Computed values

With transition-state theory on r²SCAN+rVV10 (no better than guessing on published processes), we obtain for the initial uptake of MoCl5 after the inhibitor butanal (100 Pa; a layer with a one-molecule gap in each cell wherever it stays) on bare TiN(100) vs. a-SiO2, σ(OH) = 4.1 nm⁻² (precursor at 10 Pa) (remark: this method missed its lab check on sticking probabilities; first steps on ideal surfaces, not a film's selectivity; one patch of a glass that a learned potential made; the slab has a lower form; this approach missed its lab check on selectivity; uptake on SiO2 may be too low; uptake on TiN(100) may be too high) a log10 of the uptake rate on TiN(100) over that on SiO2 at 250 °C of 1.0, a log10 of the uptake rate on TiN(100) over that on SiO2 at 400 °C of 1.8 and a log10 of the uptake rate on TiN(100) over that on SiO2 at 550 °C of 2.1.